{"compound": "RbGaH4", "space_group": "#119", "system": "+4.5% shear deformation between [001] and [110]", "method": "GGA-PBEsol", "directional harmonic mean hole mass ⟨1/m_h*⟩⁻¹ [m₀]": 0.943, "E_strain [meV per atom]": 0.113, "shear stress σ_s [GPa]": 0.061}